compound & symmetry & system & method & remark & result \\
\hline
Ru & P63/mmc & Ta on Ru's site at the coherent twin boundary on (10-11) & r²SCAN & not checked against measurements; the reference site may not be converged & E$_{seg}$ at the tighter in-plane site of the fault, negative for binding 0.194 eV; segregation energy at the lowest-energy site near the fault (negative = bound) -0.364 eV \\
SiC & P6$_{3}$mc, No. 186 & interstitial helium atom at a (0001) single Shockley fault (1SSF) with (3,1) stacking, 4H polytype, Zhdanov stacking sequence running towards the silicon face, in the 0 charge state & r2SCAN (VASP) & not checked against measurements & E$_{seg}$ at the lowest-energy site in or beside the fault (negative means bound) -0.009 eV \\